- an O dangling bond (backed by one Ge) near the interface of GeO2 on Ge(001), 5.0 Å into the amorphous GeO2 from interface 2: HSE06 (remark: one site in one model; one charge is only metastable; this method missed its lab check) E(0/-1) − E_V, with E_V of Ge -0.09 eV, E_c − E(0/-1), Ge 0.76 eV, (0/-1) charge transition level above the VBM of amorphous GeO2 3.22 eV, E_C − E_t (0/-1, a-GeO2) 1.96 eV
- gas-phase dissociative electron attachment e⁻ + BCl3(NHMe2) → BCl2(NHMe2) + Cl⁻: r2SCAN-D4//ωB97X-D3(BJ) (remark: not checked against measurements) thermochemical reaction threshold ΔE(0 K) 1.21 eV
- gas-phase dissociation InMe3(PMe3)⁻ (in loosely held pieces) → InMe3⁻ + PMe3: ωB97M-V//ωB97X-D3(BJ) (remark: not checked against measurements; the ion is at best metastable; a dipole-bound anion wouldn't show in this basis) dissociation energy D_0 0.23 eV
- dissociative (e,2e) ionization of gas-phase Ga(NH3) to NH3⁺ and neutral Ga: CCSD(T)//ωB97X-D3(BJ) (remark: not checked against measurements) thermochemical reaction threshold ΔE(0 K) 10.45 eV
- initially clean anatase TiO2(101) after adsorption of 5.2 HBr/nm², reaction HBr(g) → HBr(surface, split or whole), surface unit cell of 1.16 nm²: rev-vdW-DF2//r2SCAN+rVV10 (remark: not checked against measurements) mean differential reaction energy over the range from zero to this coverage -1.13 eV, coverage-averaged reaction energy, 3.4 nm⁻² → this coverage -1.24 eV
- Si(100)-(2×1), with one Cl on each dimer atom, etch step (*Si)2(*SiCl)SiCl + Cl2(g) → (*Si)(*SiCl)SiCl2 + *SiCl (Cl2 breaking the Si-Si back bond), 1.18 nm² cell: r2SCAN+rVV10 (remark: not checked against measurements) adsorption energy before reaction (negative if bound) -0.15 eV, energy of the product relative to the separated reactants -1.58 eV
- amorphous InGaZnO4 with 6.9 OH per nm², surface O atom (bonded to 2 H and In; donating an H bond to Cl, donating an H bond to O; 0.3 Å above the adsorbate-free surface's top heavy atom) beside intact adsorbed HfCl4, coverage 0.86 per nm²: r2SCAN on r2SCAN+rVV10 geometries (remark: one small patch, and a learned potential made the glass; the surface is metastable, as it has a lower form; a bond of the surface opens) ground-state q_Bader(O) -1.34 e, Bader charge of O with the core hole (hole charge included) -0.85 e
- threefold-coordinated Si atom with one dangling bond and three O neighbours, near the interface between SiO2 and Si0.5Ge0.5(001) strained to the Si lattice, 3.6 Å into the amorphous SiO2 from interface 2, total charge 0, reaction: Si• + HF → Si-F + H: r2SCAN (remark: one path at one site in one model; the released atom ends up bonded, not free; more than one step, with one saddle converged; not checked against measurements) ΔE‡ (forward) 1.00 eV